DFT (PBEsol) predicts that orthorhombic V5Si (Cmmm) (P = 3 GPa) has a minimum optical phonon frequency ω_min at the Γ point (imaginary modes negative) of 139.8 cm^-1.